r²SCAN with a full core hole run on a-InGaZnO₄ obtained at a quenching rate of 270 K ps⁻¹, O atom (neighbours Ga at 1.78 Å (which has 3 O), Ga at 1.90 Å (4 O), In at 2.26 Å (5 O); 2.83 Å from the defect) at an O vacancy (charge +2; the missing O was bonded to 1 In, 1 Ga and 2 Zn; nearest metals In at 2.2 Å, Ga at 2.4 Å, Zn at 2.4 Å, Zn at 2.5 Å and In at 3.6 Å), 1 eV broadening applied, energy calibrant: measured ZnO peak (remark: not checked against measurements; a learned potential made the glass) finished: oxygen K-edge photoabsorption cross section at peak 1 of 4 = 0.40 Mb, absolute height of the 2nd of 4 peaks in the oxygen K-edge absorption spectrum = 0.91 Mb, O K-edge absorption cross section at the 3rd of 4 peaks = 1.00 Mb, O K-edge XAS peak cross-section (peak 4 of 4) = 0.45 Mb